{"formula": "V3As2Se3", "sg": "P1", "xc": "HSE06+D3", "average volume per atom [Å³ per atom]": 19.2}
{"formula": "YScAl2O3N2", "sg": "#63", "xc": "r²SCAN", "average volume per atom [Å³ per atom]": 10.2}
{"formula": "GaRuNbO6", "sg": "#2", "xc": "r2SCAN+U", "average volume per atom [Å³ per atom]": 10.8}
{"formula": "Cu4(SO4)Te", "sg": "#198", "xc": "r2SCAN+rVV10", "average volume per atom [Å³ per atom]": 14.2}
{"formula": "Cr3Co3C", "sg": "#227", "xc": "r²SCAN", "average volume per atom [Å³ per atom]": 11.1}
{"formula": "RbLiC2", "sg": "P4/nmm", "xc": "r²SCAN", "average volume per atom [Å³ per atom]": 18.5}
{"formula": "Y2MoO5(O2)", "sg": "P21", "xc": "r2SCAN+rVV10", "average volume per atom [Å³ per atom]": 12.4}
{"formula": "FePtGa", "sg": "#194", "xc": "r²SCAN", "average volume per atom [Å³ per atom]": 14.3}
{"formula": "Sn2Sb2O5", "sg": "#36", "xc": "r2SCAN+rVV10", "average volume per atom [Å³ per atom]": 15.3}
{"formula": "Zr2As2Te", "sg": "#71", "xc": "r2SCAN+rVV10", "average volume per atom [Å³ per atom]": 22.4}
{"formula": "PtInS4", "sg": "#12", "xc": "r2SCAN+rVV10", "average volume per atom [Å³ per atom]": 21.1}
{"formula": "PdGaF7", "sg": "#14", "xc": "r2SCAN+rVV10", "average volume per atom [Å³ per atom]": 11.6}
{"formula": "AuGaSiO5", "sg": "#62", "xc": "r²SCAN", "average volume per atom [Å³ per atom]": 11.5}
{"formula": "D8m pentatungsten trisilicide", "xc": "r²SCAN", "average volume per atom [Å³ per atom]": 14.3}
{"formula": "Li2Ba8Mn2WTe3O24", "sg": "#160", "xc": "r2SCAN+U", "average volume per atom [Å³ per atom]": 14.0}
{"formula": "Y2ZrGeTe6", "sg": "#2", "xc": "r2SCAN+rVV10", "average volume per atom [Å³ per atom]": 33.0}
{"formula": "La2PdAg2Bi4", "sg": "#63", "xc": "r2SCAN+rVV10", "average volume per atom [Å³ per atom]": 26.4}
{"formula": "CoHfSnO6", "sg": "#182", "xc": "r2SCAN+U+rVV10", "average volume per atom [Å³ per atom]": 11.1}
{"formula": "Ca2WAl", "sg": "#10", "xc": "r²SCAN", "average volume per atom [Å³ per atom]": 30.1}
{"formula": "Cs2SrSnI6", "sg": "#14", "xc": "r2SCAN+rVV10", "average volume per atom [Å³ per atom]": 45.1}
{"formula": "NbVS3", "sg": "#2", "xc": "r2SCAN+rVV10", "average volume per atom [Å³ per atom]": 17.7}
{"formula": "Mn5Ga2Al", "sg": "P4/mmm", "xc": "r²SCAN", "average volume per atom [Å³ per atom]": 13.6}
{"formula": "nickel rhodite (NiRh2O4)", "sg": "#109", "xc": "r2SCAN+U", "average volume per atom [Å³ per atom]": 11.0}
{"formula": "Ti2MnIr", "sg": "#6", "xc": "r²SCAN", "average volume per atom [Å³ per atom]": 15.2}
{"formula": "YScO2", "sg": "#166", "xc": "r²SCAN", "average volume per atom [Å³ per atom]": 12.5}
{"formula": "Zn4CO", "sg": "P-3m1", "xc": "r²SCAN", "average volume per atom [Å³ per atom]": 12.5}
{"formula": "AlGeBi", "sg": "#9", "xc": "r²SCAN", "average volume per atom [Å³ per atom]": 29.1}
{"formula": "IrSiO4", "sg": "#1", "case": "spin-unpolarized", "xc": "r²SCAN", "average volume per atom [Å³ per atom]": 11.3}
{"formula": "Sc2Re", "sg": "#6", "xc": "r²SCAN", "average volume per atom [Å³ per atom]": 21.1}
{"formula": "SrFe6Sb", "sg": "#2", "xc": "r²SCAN", "average volume per atom [Å³ per atom]": 17.9}
{"formula": "MnRh2O5H", "sg": "#187", "xc": "r2SCAN+rVV10", "average volume per atom [Å³ per atom]": 9.8}
{"formula": "Sr2Be3Sc2SiO10", "sg": "#160", "xc": "r²SCAN", "average volume per atom [Å³ per atom]": 10.9}